the reaction Ni(C2H4)Cl* → NiCl* + C2H4* on Al-terminated Ni2Al3(10-11); rev-vdW-DF2 (remark: the barrier may be too low, as DFT didn't follow the whole path); Ni-C distance in the transition state (breaking bond): 3.53 Å; magnitude of the transition state's imaginary frequency (rigid slab): 47 cm-1; net Bader charge on the adsorbate in the transition state: -3.56 e; zero-point correction to the forward barrier: -0.01 eV
bimolecular gas-phase exchange Mo(C₂H₅)Cl₃ + Zn(C₂H₅)₂ → Mo(C₂H₅)₂Cl₂ + Zn(C₂H₅)Cl; transition-state theory with Eckart tunneling on PBE0-D3(BJ)//ωB97X-D3(BJ) (remark: not checked against measurements; overstated, as the saddle lies below the reactants); log10 of the rate constant in cm³ molecule⁻¹ s⁻¹ (100 °C, high-pressure limit): -18.0; log10 of the rate constant in cm³ molecule⁻¹ s⁻¹ (200 °C, high-pressure limit): -17.8; log10 of the rate constant in cm³ molecule⁻¹ s⁻¹ (300 °C, high-pressure limit): -17.6; log10 of the rate constant in cm³ molecule⁻¹ s⁻¹ (400 °C, high-pressure limit): -17.4
near-interface As dangling bond with one As, one Ga and one In neighbour and O substituted on the As site, for Al₂O₃ on As-terminated In₀.₅Ga₀.₅As(001), depth 1.3 Å in In₀.₅Ga₀.₅As from interface 2, between its lower As-terminated (001) face and Al₂O₃; TASK (remark: one site in one model; the defect moves or rebonds away from this site; the same calculation in HSE06 missed its lab check); transition level above valence band of In0.5Ga0.5As (-1/-2): 0.42 eV
[Pb(C₂H₃N₃)₂(H₂O)₃]²⁺ in aqueous solution, roughly square pyramidal, singlet, ligand bound by 2 ring N, protonated at ring N ×2; ligand, in any protonation state: 1,2,4-triazole; ωB97M-V/SMD//B3LYP-D4 with 12 explicit outer waters; total intrinsic atomic orbital charge on the outer waters: 0.25 e
Si₃H₈* → SiH₃SiH₂* + SiH₃* over CoSi(100) terminated by Co and Si, acac precoverage 2.6 nm⁻², 1.56 nm² cell, acac: acetylacetonate; rev-vdW-DF2; Si-Si distance in the transition state (breaking bond): 3.75 Å; magnitude of the transition state's imaginary frequency (rigid slab): 48 cm-1; net Bader charge on the adsorbate in the transition state: -0.01 e; zero-point correction to the forward barrier: 0.02 eV
tetragonal SrTiO3 (I4/mcm), Os on Ti's site, charge -1, spin 1/2, about C4h symmetry; HSE06 hybrid DFT (remark: some of the distortion may be the host's own); net spin on all the O atoms: 0.28 electrons; net spin on all the Os atoms: 0.77 electrons; net spin on all the Sr atoms: 0.00 electrons; net spin on all the Ti atoms: -0.05 electrons
reactant complex of the gas-phase ligand exchange Zr(N(CH3)2)4 + SiH2Cl2 → Zr(N(CH3)2)3Cl + SiH2ClN(CH3)2, 2S+1 = 1; ωB97X-D3(BJ); entropy at 298 K and 1 bar relative to the separated reactants: -216.6 J/(mol K); Zr-Si distance (additional bond between the two reactants): 2.94 Å; Zr-Si Mayer bond order (additional bond between the two reactants): 0.20; Zr-H distance (additional bond between the two reactants): 2.06 Å; Zr-H Mayer bond order (additional bond between the two reactants): 0.31; total Hirshfeld charge on the first reactant's atoms: 0.16 e
Ge-Ge bond cleavage by F⁻ in the germanium cluster model GeH₂(GeH₃)-GeH₃ in water, 6 extra explicit H2O, [etchant] = 1 M, direct, adduct-free alternative to the lowest pathway found; LC-ωPBE-D3(BJ)/SMD//B3LYP-D4 (remark: this method missed its lab check; rough, as a constrained structure stands in for a saddle; ωB97M-V's barriers for Ge and SiGe are far above those from measured etch rates); Gibbs energy barrier at 25 °C (largest rise from the reactants or any minimum reached first): 160.6 kJ/mol
bare RuAl(110), ordered monolayer of C6H6O (R-OH → RO* + ½ H2, R = phenyl), 3.99 molecules per nm², 2 per cell; r2SCAN+rVV10 on rev-vdW-DF2 geometries (remark: not checked against measurements; r2SCAN+rVV10's magnetism here may be an artefact); reaction energy per molecule (from the uncoated surface and the gas, negative if favourable): -1.46 eV; work function of the uncoated surface: 4.82 eV
(100) surface of Si₀.₅Ge₀.₅ in the 2×1 reconstruction with one H at each end of every dimer, etch step (*GeH)(*Si)2SiH + F2(g) → (*GeH)(*Si)SiHF + *SiF (F2 breaking the Si-Si back bond), 1.22 nm² surface cell, reaction at Si breaking its 2.36 Å bond, initial-state bond distances 1.49 Å (H), 2.35 Å (Si), 2.36 Å (Si) and 2.46 Å (Ge); r2SCAN+rVV10 (remark: its k-points omit Γ, so the gap may be too wide; one random arrangement of the alloy); highest occupied level of the slab (before the step, relative to vacuum): -5.06 eV; lowest unoccupied level of the slab (before the step, relative to vacuum): -3.38 eV; highest occupied level of the slab (after the step, with any gaseous product gone, relative to vacuum): -5.32 eV; lowest unoccupied level of the slab (after the step, with any gaseous product gone, relative to vacuum): -3.59 eV
WN (Pm-3m), Cr migration by the interstitial mechanism; r2SCAN meta-GGA; Bader charge of Cr (in the lowest state): 1.53 e; magnetic moment of Cr (in the lowest state): 2.35 μB; relaxation volume (in the lowest state): 7.7 Å³; shortest Cr-N distance (in the lowest state): 2.02 Å
glassy In₂O₃, pristine structure; HSE06 on r2SCAN geometries (remark: such values missed their lab check; a learned potential made the glass); mean size of the quadrupole coupling C_Q of ¹⁷O (mean over 7 quenched samples): 3.26 MHz; mean size of the quadrupole coupling C_Q of ¹⁷O (lowest of 7 quenched samples): 3.09 MHz; mean size of the quadrupole coupling C_Q of ¹⁷O (highest of 7 quenched samples): 3.51 MHz; scatter (1σ) of the mean size of the quadrupole coupling C_Q of ¹⁷O (over 7 quenched samples): 0.15 MHz
the gas-phase reaction LaCp2Br → LaCp2 + Br; PBE0-D3(BJ) (remark: not checked against measurements); reaction entropy at 298 K and 1 bar: 132 J/(mol K)
reaction 1/3 [CuI]3(g) + 1/2 H2(g) → Cu(s) + HI(g); RPBE//rev-vdW-DF2 (remark: this method missed its lab check, putting depositions too far uphill); electronic reaction energy: 0.36 eV; reaction free energy with each gas at 1 bar (200 °C): 0.28 eV; reaction free energy with each gas at 1 bar (300 °C): 0.27 eV; reaction free energy with each gas at 1 bar (400 °C): 0.25 eV
gaseous SnFBr3, name: tribromofluorotin; G0W0@ωB97X-D3(BJ)//ωB97X-D3(BJ) (remark: not checked against measurements); binding energy of occupied level 2 (counted from the highest, with levels of like energy grouped): 11.8 eV; binding energy of occupied level 3 (counted from the highest, with levels of like energy grouped): 12.0 eV; binding energy of occupied level 4 (counted from the highest, with levels of like energy grouped): 13.2 eV; binding energy of occupied level 5 (counted from the highest, with levels of like energy grouped): 14.9 eV; binding energy of occupied level 6 (counted from the highest, with levels of like energy grouped): 15.0 eV; binding energy of occupied level 7 (counted from the highest, with levels of like energy grouped): 17.7 eV
gaseous B(NH2)(NHtBu)2, name: aminobis(tert-butylamino)borane; r2SCAN-D4//ωB97X-D3(BJ) (remark: this method's mean absolute error is over its lab check's limit); vertical ionization energy: 7.44 eV
low quartz (SiO₂), N-Zr pair (N_O–Zr_Si), charge +2, spin 1/2, about C1 symmetry, nucleus: O with 1 N at 1.32 Å, 1 Si at 1.74 Å and 1 Zr at 2.89 Å, 1.32 Å from the atom with the most spin; HSE06 hybrid DFT; net p spin on the atom (in its PAW sphere): 0.234 electrons
fluorinated monoclinic ZrO2(-111), with 18.0 F per nm², ligand transfer F* + AlCl2(CH3) → Cl* + AlFCl(CH3), which hands Cl to a top Zr atom (originally bonded to 5 F and 3 O), 1.33 nm² cell; r2SCAN+rVV10 (remark: this method missed its lab check on barriers; a higher saddle may lie on the way; a more strongly bound state lies off this path; the barrier may be largely the molecule's release from another site; the starting site has a lower form; the surface is metastable, as it has a lower form); overall barrier (largest rise from any state to a later one, desorption included): 1.63 eV
elementary step SiHCl₃* → SiCl₃* + H* on the Si termination of TaSi₂(10-12) at 7.9 nm⁻² Br precoverage, 1.53 nm² surface supercell; optB88-vdW//rev-vdW-DF2 (remark: the same calculation in rev-vdW-DF2 missed its lab check on clean surfaces' barriers; the surface itself rearranges; the layer has a lower arrangement that the search missed; the barrier may be too high, as the path starts above the reactants' lowest state; the layer rearranges into a higher form than its reference, and a lower one may exist; may include a further rebuilding of the surface); activation barrier from the adsorbed reactant: 2.17 eV
H diffusion along the Σ5 (210)[001] symmetric tilt grain boundary in fcc Ir; RPBE (remark: the same calculation in r2SCAN missed its lab check); activation energy including any defect formation (along [001]): 0.45 eV; activation energy including any defect formation (along [1-20]): 0.47 eV; activation energy in the easiest direction minus the bulk's: 0.14 eV; activation energy in the easiest direction minus the bulk's, plus the segregation energy: -0.68 eV
Ga-Zn-O in the amorphous phase (Ga:Zn at. ratio 2:1), O vacancy holding one H (charge 0; as H on metal; the missing O was bonded to 2 Ga and 1 Zn; nearest metals Ga at 1.7 Å, Ga at 1.9 Å, Zn at 2.0 Å, Zn at 3.1 Å and Ga at 3.3 Å); HSE06 on r2SCAN geometries (remark: not checked against measurements; a learned potential made the glass; it may ionize in a larger cell; this form is never the stable one in HSE06); standard deviation of the whole ESR pattern from In, Ga and H hyperfine splittings: 121.0 mT; standard deviation of the whole ESR pattern from In, Ga and H hyperfine splittings (without the nucleus that adds most): 8.6 mT; participation ratio of the spin (as a share of a cell of about 170 atoms): 0.024
bond-breaking step (CH₃)₂NNH₂* → CH₃N(CH₂)NH₂* + hydrogen adatom on molybdenum (110) with a preadsorbed (CH₃)₃CN density of 2.9 nm⁻², 1.75 nm² surface supercell; harmonic transition-state theory on RPBE//rev-vdW-DF2 (remark: any barrier to entering the layer is left out; may be too fast, as any rise to the separated fragments isn't counted); log10 of the reaction probability per collision from the gas (300 °C, if the layer doesn't block it): -22.7
hydroxyl-terminated monoclinic HfO₂(-111) with 2.3 terminal and 2.3 bridged OH per nm², band of the bend of OH bonded to Hf and Mo (mixed with the Hf-O stretch of OH bonded to Hf and Mo; the lower in wavenumber of 2 such; one mode per cell) at the reacting site after the step O-MoF5* + H2O → O-MoF4(OH)* + HF (earlier: MoF6 binds at O-H and loses F as HF), 1.3 nm² supercell; rev-vdW-DF2 (remark: not checked against measurements; other bonds also changed, which the equation doesn't show; the product may have lower forms; less sure, as it couples to atoms that were held); infrared intensity (per cell, field normal to the surface): 0.1 km/mol
In-Zn-O in the amorphous phase (In:Zn at. ratio 1:5), Zn atom (bonded to 4 O; 3.38 Å from the defect) at an O vacancy (charge 0; the missing O was bonded to 1 In and 3 Zn; nearest metals Zn at 1.3 Å, Zn at 1.5 Å, Zn at 2.1 Å, In at 2.6 Å and In at 3.4 Å); LAK on r2SCAN geometries (remark: such values missed their lab check; a learned potential made the glass; includes a lasting rearrangement of the glass); quadrupole coupling C_Q of ⁶⁷Zn: 13.8 MHz
amorphous In-Ga-Zn oxide (In:Ga:Zn = 1:2:1), O atom (bonded to 3 Ga; 3.09 Å from the defect) at interstitial H (charge +1; as a hydroxyl; nearest metals Ga at 2.5 Å, Ga at 2.5 Å, Zn at 2.9 Å, In at 3.0 Å and In at 3.9 Å); r2SCAN meta-GGA (remark: such values missed their lab check; a learned potential made the glass); quadrupole coupling C_Q of ¹⁷O: 4.05 MHz; field-gradient asymmetry η: 0.81
CoSi₂ (Fm-3m), randomly placed interstitial C atoms, concentration of 5.8 per 100 lattice sites, initially placed at the site identified by a DFT search, no lattice vibrations, isotropic average; PBEsol + Kubo-Greenwood (remark: not checked against measurements; the interstitials may not be on their most stable site; another site could change it twofold or more); residual resistivity: 57.3 μΩ cm; residual resistivity per defect concentration: 9.9 μΩ cm per % of sites
the aqueous cleavage of the Al-P bond of AlCl2(H2O)-PH2 (a cluster model of AlP) by HBr, 3 further explicit waters, etchant at 1 mol/L, its parts already together, a path on which the metal first binds the new group; ωB97M-V/SMD//B3LYP-D4 (remark: this method missed its lab check; includes the metal's uptake of water; the metal may hold too few waters); Gibbs energy of the reactant complex relative to the separated reactants (25 °C): 9.0 kJ/mol; Gibbs energy of the first transition state relative to the separated reactants (H transfer, 25 °C): 32.0 kJ/mol; Gibbs energy of the first intermediate relative to the separated reactants (with the bond whole and no new group other than water on the metal, 25 °C): -91.3 kJ/mol; Gibbs energy of the second transition state relative to the separated reactants (Al-Br forms, 25 °C): -46.2 kJ/mol; Gibbs energy of the second intermediate relative to the separated reactants (with the bond whole and a new group other than water on the metal, 25 °C): -65.8 kJ/mol; Gibbs energy of the third transition state relative to the separated reactants (Al-P breaks, 25 °C): -64.5 kJ/mol
Co₆₅W₃₅ as a non-crystalline solid, melt-quenched, collinear FM starting moments, without lattice vibrations; LDA + Kubo-Greenwood on PBEsol geometries (remark: the same calculation in PBEsol missed its lab check on glasses; not fully relaxed; a learned potential made the glass); residual resistivity of one spin channel alone (spin parallel to the starting moments): 230 μΩ cm; residual resistivity of one spin channel alone (spin antiparallel to the starting moments): 240 μΩ cm
4H-SiC (P6₃mc), Li substituting for C (Li_C), 4H polytype, Li displaced from the quasi-cubic C site into a vacancy-interstitial-like configuration, q = +1, defect density 1e20 cm^-3, without phonon-carrier scattering; HSE06 (partly with r2SCAN force constants) + T-matrix and Boltzmann transport (remark: the same calculation in r2SCAN missed its lab check on dopants that give free carriers; the defect's scattering is probably a little low; from a small supercell, whose images affect the defect strongly); lattice thermal conductivity at 300 K (perpendicular to c): 156 W/(m K); lattice thermal conductivity at 300 K (along c): 142 W/(m K)
H-decorated Σ3(111)/[1-10] coherent twin GB in fcc-Al, interstitial, 7.24 solute atoms/nm²; r2SCAN + Landauer transport (remark: this method missed its lab check on pure metals' clean boundaries; the solute hardly binds there; the solute's site lies off the boundary plane; may not be converged); specific resistance added to the clean boundary's: 0.18 fΩ m²; specific resistance: 0.315 fΩ m²; mean electron reflection probability: 30.6 %; Landauer conductance per area: 0.9704 ×10¹⁵ S/m²
CH₃CH₂O adsorbed on the (0001) surface of ruthenium precovered with 1.3 dmbd per nm², 1.59 nm² cell, dmbd: 2,3-dimethylbutadiene; rev-vdW-DF2 (remark: this method missed its lab check on clean surfaces); formation energy (against CH4(g), H2O(g) and H2(g)): 0.83 eV
V_O near the SiO₂/Si(001) interface, 0.0 Å into the Si from interface 1, total charge 0, reaction: among the atoms of Si-Si + HCl, a step that breaks Si-Si and Cl-H and forms Si-H, Si-H and Si-Cl; HISS (remark: one path at one site in one model; a more direct path may be much lower; not checked against measurements); energy of the transition state relative to the neutral site alone and HCl in the gas: 2.16 eV